DFT results

S3Sb4Te3 (space group No. 8) by PBE+D3(BJ) → heat of formation -0.19 eV per atom
δ′-NNb (space group No. 194) by PBE → heat of formation -1.15 eV per atom; vs experiment: NNb (phase not stated): formation enthalpy = -56.2 kcal/mol (298 K)
Hg3Se2Te3Zn2 (space group No. 160) by MACE-MPA-0 (machine-learned potential) → heat of formation -0.31 eV per atom
Nb2CN (space group P4/mmm) by PBE (remark: doubtful: it includes the strain energy of another functional's geometry) → heat of formation -0.78 eV per atom
In6SSe5 (space group No. 8), two-dimensional (2D) nanosheet, 1 layer by PBE+D3(BJ) → heat of formation -0.43 eV per atom
S2SeTeTi2 (space group No. 156) by r2SCAN+rVV10 (remark: doubtful: it includes the strain energy of another functional's geometry) → heat of formation -1.17 eV per atom
InN by SevenNet-0 (machine-learned potential) → heat of formation 0.04 eV per atom; vs experiment: formation enthalpy = -4.2 kcal/mol (298 K)
BaMoAsPO8 (space group Cm) by PBEsol → heat of formation -2.13 eV per atom